Within r²SCAN, NbVC [P3m1] is found to have a ρ of 6.90 g/cm³, an energy relative to the most stable decomposition products of 74 meV/atom, an energy of cohesion of 6.75 eV per atom and a density of states at the Fermi level of 0.32 per eV per atom.